Formula, System, Theory, Remark, Energy of the transition state with respect to a lone neutral passivated site and a free H2O molecule [eV]
a Ga dangling bond (backed by two As and one O) near the interface of Al2O3 on cation-terminated In0.5Ga0.5As(001), "0.5 Å into the In0.5Ga0.5As from interface 2, the lower cation-terminated (001) face of In0.5Ga0.5As against Al2O3, total charge 0, reaction: Ga-H + H2O → Ga-OH + H2", HISS, "one path at one site in one model; an end point may not be fully relaxed; more than one step, with one saddle converged; not checked against measurements", 0.58
threefold-coordinated C atom (Si_3≡C•) near the interface of SiO2 on polar 4H-SiC faces, "0.8 Å into the 4H-SiC from interface 2, the C face, (000-1), of 4H-SiC against SiO2, total charge 0, reaction: C-H + H2O → C-OH + H2", HISS, "one path at one site in one model; an end point may not be fully relaxed; more than one step, with one saddle converged; not checked against measurements", 5.68